Computed values

compound, space group, case, method, remark, result
hydroxylated hexagonal La2O3(0001) (10.0 OH nm⁻²), -, "reaction O-H* + AlEt3 → O-AlEt2* + C2H6 (first ligand exchange), 1.20 nm² simulation cell", r2SCAN+rVV10, this method missed its lab check on barriers, activation barrier (from the adsorbed state) 0.55 eV; transition-state energy (relative to the separated reactants) -1.90 eV; reverse barrier (from the adsorbed products) 1.90 eV
amorphous Al2O3 with a surface OH density of 7.2 nm⁻², -, "F atom (bonded to C; one of 6 alike) of intact adsorbed hexafluoroacetylacetone (enol), coverage 0.90 × 10¹⁴ cm⁻²", PBEsol ΔSCF on r2SCAN+rVV10 geometries, "not checked against measurements; one small patch, and a learned potential made the glass; the surface is metastable, as it has a lower form", "core-level F 1s binding-energy shift (relative to F bonded to C in gaseous Hhfac, a mean over 6 such atoms) -0.88 eV"
B-Ta2O5, -, "Co interstitial defect, dopant-favourable growth limit, μ_Co − μ_Co(elemental) = 0 eV", r2SCAN with HSE06 band edges, a lower state may be missing; an unsure finite-size correction; not checked against measurements, formation energy with Fermi level at valence band top (charge +5) -9.06 eV
reaction Ru(CH2CHCHCH2)(PhEt)* + O* → Ru(cyclo[C(CHCH3)CHCHCHCHCH])(CH2CHCHCH2)* + OH* on Ru(0001) precovered with 7.5 O per nm², -, "1.59 nm² cell, PhEt: ethylbenzene", harmonic transition-state theory on rev-vdW-DF2, "this method missed its lab check on clean surfaces' barriers; an adsorbate's ring lies on the surface, and has nearly left its metal; an adsorbed state may be short-lived; the barrier may be far too high, as the path may not begin at the reactant's lowest pose; the barrier may be too low, as DFT didn't follow the whole path; may be too fast, as any rise to the separated fragments isn't counted", "log10 of the forward rate constant in s⁻¹ (200 °C, per site at unit coverages) -0.2; log10 of the forward rate constant in s⁻¹ (300 °C, per site at unit coverages) 2.1; log10 of the forward rate constant in s⁻¹ (400 °C, per site at unit coverages) 3.6"
amorphous In-Ga-Zn oxide (In:Ga:Zn = 10:1:1), -, "O atom (bonded to 4 In; 3.29 Å from the defect) at an O vacancy with one H 3.6 Å away (charge -1; as H on metal; the missing O was bonded to 3 In and 1 Zn; the metals nearest to the vacant site are In at 1.7 Å, In at 2.0 Å, In at 2.3 Å, In at 3.5 Å and In at 3.9 Å)", DFT (r2SCAN), "not checked against measurements; a learned potential made the glass; it may ionize in a larger cell; metals trap two of the electrons, and in HSE06 such forms are almost never as stable as charge +1; without the cell's charged background, about 0.2 eV higher per unit of positive charge; with the core hole its sign may differ", initial-state O 1s binding-energy shift (relative to its element's mean in the defect-free film) -0.12 eV; initial-state O 1s binding-energy shift (relative to the same atom without the defect) -0.10 eV
diamond (C), -, "substitutional Pd, charge 0, spin 1, about C3v symmetry, nucleus: C with 4 C at 1.48 to 1.56 Å, 2.59 Å from the atom with the most spin, mean of 6 alike", PBEsol on HSE06 geometries, -, isotropic ¹³C hyperfine coupling a -2.42 MHz; axial ¹³C hyperfine coupling b (A∥ = a + 2b) 0.78 MHz; net spin on the atom (in its Voronoi cell) 0.017 electrons
the reaction Ti(Cp)* → Ti* + (Cp)* on Si/Ti-terminated Ti5Si3(0001), -, -, harmonic transition-state theory on optB88-vdW//rev-vdW-DF2, the same calculation in rev-vdW-DF2 missed its lab check on barriers; the program warned about an electronic state, "log10 of the backward rate constant in s⁻¹ (300 °C, per site at unit coverages) 7.0"
elementary step SiH4(ads) + I(ads) → SiH3(ads) + HI(ads) on tetragonal MoSi2(110) (Mo/Si termination), -, -, harmonic transition-state theory on r2SCAN+rVV10//rev-vdW-DF2, the same calculation in rev-vdW-DF2 missed its lab check on barriers, "log10 of the forward rate constant in s⁻¹ (200 °C, per site at unit coverages) -5.8; log10 of the forward rate constant in s⁻¹ (300 °C, per site at unit coverages) -2.6; log10 of the forward rate constant in s⁻¹ (400 °C, per site at unit coverages) -0.3; log10 of the backward rate constant in s⁻¹ (300 °C, per site at unit coverages) 8.9"
HfZrO4, "Pc, #7", "La substituting for Zr complexed with N substituting for O, polar orthorhombic phase, Hf and Zr in alternate (001) planes, charge 0, at a 3-fold site of O, C1 symmetry, local vibrational mode: the only one, mainly a stretch of O-N", DFT (r2SCAN), may lie within the host's longitudinal optical band, share of the mode's kinetic energy (on the defect's N) 0.53; share of the mode's kinetic energy (on an O 1.53 Å from the defect's N) 0.41
RhSi, "Pnma, #62", "Nb diffusion via vacancies, at a Rh lattice site with a paired Rh vacancy, cell axes ordered b < a < c", DFT (r2SCAN), -, Bader charge of Nb (at the transition state) 1.14 e; magnetic moment of Nb (at the transition state) 0 μB; relaxation volume (at the transition state) 5.8 Å³; shortest Nb-Si distance (at the transition state) 2.51 Å; shortest Nb-Rh distance (at the transition state) 2.79 Å
β-Si3N4, P63/m, "C on N's site next to Si on N's site, charge -1, spin 1/2, on the N site with 3 Si at a mean 1.73 Å and the N site with 3 Si at a mean 1.73 Å, about C1 symmetry, nucleus: Si with 1 C at 1.95 Å and 3 Si at 2.11 to 2.19 Å, part of the defect, 2.11 Å from the atom with the most spin", hybrid DFT (HSE06), this charge is never the stable one; the isotropic part lacks core polarization, isotropic ²⁹Si hyperfine coupling a -46.8 MHz; axial ²⁹Si hyperfine coupling b (A∥ = a + 2b) -8.82 MHz
ZnSnO3 in the amorphous state, -, "reaction Zn-O + H2 → Zn-H + H-O of one molecule with one Zn-O bond, for a single typical 1.99 Å bond, target Zn 4-fold coordinated by O, leaving O 4-fold by Zn at 90°, 109° and 113° to the bond", PBE0-D3(BJ) on r2SCAN+rVV10 geometries, "barely checked against measurements; a learned potential made the glass; other bonds change too; probably about 0.2 eV too low, to judge by coupled cluster on molecules; the search is unsure in glasses with a metal; reducing the cations instead may be far more favourable; includes the molecule's move from another atom, where it may react more easily; a higher saddle may lie on the way", activation barrier (from the molecule's lowest state beside the bond) 0.70 eV
"Ge(111) with a full H monolayer, one per outermost Ge, plus 21.7 adsorbed O per nm²", -, "reaction O(g) → O(surface), in-plane supercell area: 1.25 nm2", r2SCAN+rVV10, "this method missed its lab check on metals; a rebuilt layer, which a real surface needn't reach", mean reaction energy (from zero up to this coverage) -5.48 eV
Al, Fm-3m, "Co-O pair (Co on Al's site and interstitial O), 108-site supercell, 2.10 Å apart, sharing no host neighbours, O beside 3 Al", PBEsol on rescaled r2SCAN geometries, not checked against measurements; too high if the lone guest has a lower state with a moment, binding energy (positive if they attract) -0.385 eV
an adlayer of OH on Al/Cu-terminated η2-CuAl(001) (axes b < c < a), -, 1.23 nm² cell, RPBE//rev-vdW-DF2, "not checked against measurements; the surface itself rearranges; may be far too high, as forms that rebuild the surface were set aside", "mean formation energy per adsorbate (10.6 per nm², against H2O(g) and H2(g)) -0.92 eV"
gaseous Zr(NH2)3(NMe2), -, name: triamido(dimethylamido)zirconium, binary-encounter-Bethe (BEB) theory on G0W0 levels//ωB97X-D3(BJ), not checked against measurements, peak total electron-impact ionization cross section 23.1 Å²; electron energy at the peak of the ionization cross section 73 eV
amorphous ternary oxide containing gallium and zinc in a mole ratio of 1 to 2, -, "Zn atom (bonded to 4 O; 3.96 Å from the defect) at an O vacancy with one H 4.0 Å away (charge -1; as H on metal; the missing O was bonded to 1 Ga and 2 Zn; the metals nearest to the vacant site are Zn at 1.4 Å, Zn at 1.7 Å, Ga at 2.1 Å, Ga at 3.1 Å and Zn at 3.2 Å)", DFT (r2SCAN), "such values missed their lab check; a learned potential made the glass; metals trap two of the electrons, and in HSE06 such forms are almost never as stable as charge +1", quadrupole coupling C_Q of ⁶⁷Zn 24.9 MHz; field-gradient asymmetry η 0.56
aqueous oxidation of the Si-H bond of Si-H on the dimer of a nine-atom cage cut from Si(100) and capped with H (a cluster model of silicon) by H2SO5, -, "3 additional explicit water molecules, 1 M preassociated etchant, single-step oxidation", r2SCAN-D4/SMD//B3LYP-D4, "this method missed its lab check; B3LYP-D4 and ωB97M-V disagree, so the saddle may be misplaced", "Gibbs energy barrier at 25 °C (largest rise from the reactants or any minimum reached first) 68.0 kJ/mol; log10 of the Eyring rate per bond in s⁻¹ (25 °C, 1 mol/L of preassociated etchant) 0.9"
OH-Si(111) (every atop Si site bearing one OH), -, "etch step (*Si)3Si(OH) + HF(g) → (*Si)2SiF(OH) + *SiH (HF breaking the Si-Si back bond), lateral cell size: 1.15 nm²", transition-state theory on HSE06-D3(BJ)//r2SCAN+rVV10 with a CCSD(T) cluster correction, r2SCAN+rVV10 missed its lab check on barriers, "log10 of the rate of crossing the barrier in s⁻¹ (from the gas at 1 Torr, per free site, 250 °C) -10.8; log10 of the rate of crossing the barrier in s⁻¹ (from the gas at 1 Torr, per free site, 600 °C) -5.4; log10 of the rate constant of crossing the barrier in s⁻¹ (from the adsorbed state, 25 °C) -20.9; log10 of the rate constant of crossing the barrier in s⁻¹ (from the adsorbed state, 250 °C) -6.4; log10 of the rate constant of crossing the barrier in s⁻¹ (from the adsorbed state, 600 °C) 1.4"
bare wurtzite ZnO(10-10), -, "ordered monolayer of the carboxylic acid C7H5F9O2 (R-COOH → RCOO* + H*, R = 1H,1H,2H,2H-perfluorohexyl, H* on a surface anion), 2.98 molecules per nm², 1 per cell", r2SCAN+rVV10 on rev-vdW-DF2 geometries, this kind of calculation missed its lab check; such changes were mostly too negative, "change in work function on coating (the step in the vacuum level, with no band bending) 0.51 eV"
Ni, "Fm-3m, #225", "free-standing 0.56 nm diameter [111] nanowire, 14 atoms per unit cell", r2SCAN on rescaled PBEsol geometries, not checked against measurements, excess energy over the bulk crystal (0 K) 1.288 eV/atom; excess energy per nominal surface area (0 K) 2.74 J/m²
gas-phase dissociative electron attachment e⁻ + YPhCl2 → YCl2⁻ + Ph, -, -, CCSD(T)//ωB97X-D3(BJ), not checked against measurements, thermochemical threshold energy at 0 K 1.88 eV
a regular Hf atom (as a self-trapping site) near the interface of HfO2/SiO2 on Si(001), -, "2.8 Å into the amorphous HfO2 from interface 3, the second interface of SiO2 with HfO2, at a site bonded to 5 O", hybrid DFT (HSE06), one site in one model, net spin moment (charge state 0) 0.00 μB
a-In–Ga–Zn–O with cation ratio In:Ga:Zn = 4:1:1, -, "O atom (bonded to 1 In and 3 Zn at 1.94 to 2.16 Å), defect-free quenched configuration #6", LAK on r2SCAN geometries, such values missed their lab check; a learned potential made the glass, quadrupole coupling C_Q of ¹⁷O 2.33 MHz
a free-standing (101) film of 6 cation layers cut from tetragonal (P42/nmc) ZrO2, -, "indexed on a 3.6 × 3.6 × 5.2 Å cell, with 2 H2O taken up on each face, doped with 1 Si for Zr per 45 Å² cell, dopants in the outermost cation layer", r2SCAN on r2SCAN+rVV10 geometries, the same calculation in r2SCAN+rVV10 missed its lab check, segregation energy from the film's middle (negative if favorable) -0.637 eV per Si
"La-substituted Pbca HfO2 (antipolar orthorhombic), La/(all cations) = 6.25%, compensating O vacancy site fraction = 1.56%", -, "film constrained in plane to the (111) net of the polar phase, biaxially strained by -2%, own lowest-energy orientation, alloy modeled by one Hf30La2O63 SQS", r2SCAN+rVV10, -, volume per cation site 32.78 Å³; mean in-plane stress (positive if tensile) -8.5 GPa
TiO2, "I41/amd, #141", "anatase, [010] shear on (001) under otherwise stress-free conditions", DFT (r2SCAN), this method missed its lab check; in r2SCAN an instability sets in before the peak, ideal shear strength (first peak of the true stress) 6.62 GPa; ratio of the ideal strength to the shear modulus 0.130
4H-SiC, -, "Al substituting for Si complexed with Sc substituting for Si, 4H polytype, charge -1, spin 1/2, on the hexagonal site of Si and the quasi-cubic site of Si, about Cs symmetry, nucleus: Si with 4 C at 1.85 to 1.91 Å, 3.36 Å from the atom with the most spin, mean of 2 alike", hybrid DFT (HSE06), -, net spin on the atom (in its Voronoi cell) -0.001 electrons; net p spin on the atom (in its PAW sphere) -0.001 electrons
atomic H adsorbed on Si-terminated IrSi(011) (axes b < a < c) precovered with 10.2 H per nm², -, periodic surface cell of 1.57 square nanometres, r2SCAN+rVV10//rev-vdW-DF2, the same calculation in rev-vdW-DF2 missed its lab check on clean surfaces, formation energy (against H2(g)) -0.32 eV; change in adsorption energy from the clean surface (positive if weaker) 0.21 eV
wurtzite GaN, P63mc, "B on Ga's site next to B on Ga's site, charge +1, C1 symmetry, local vibrational mode: the 5th highest of 13 found about its light atoms", DFT (r2SCAN), further local modes may be missing; may lie within the host's longitudinal optical band, harmonic wavenumber 762 cm-1; harmonic wavenumber (¹⁰B in place of ¹¹B at both of the defect's B) 779 cm-1
O monovacancy close to the am-SiO2/beta-Ga2O3(-201) heterointerface, -, "2.9 Å into the β-Ga2O3 from interface 1, total charge +1, reaction: H in the O vacancy → the vacancy + H on a nearby anion", HSE06 + transition-state theory with a kT/h prefactor, one path at one site in one model; not checked against measurements, log10 of the zero-point-corrected forward rate per second (at 125 °C) -13.6; log10 of the zero-point-corrected forward rate per second (at 400 °C) -2.5; log10 of the zero-point-corrected reverse rate per second (at 125 °C) -3.5; log10 of the zero-point-corrected reverse rate per second (at 400 °C) 3.4
interstitial H near the interface of Al2O3 on 4H-SiC(0001), -, "2.5 Å into the 4H-SiC from interface 2, the C face, (000-1), of 4H-SiC against Al2O3, bonded to 1 C + 1 Si at charge +1, bonded to 1 C at charge -1", hybrid DFT (HSE06), one site in one model; this method missed its lab check, effective correlation energy U (charge 0) -0.19 eV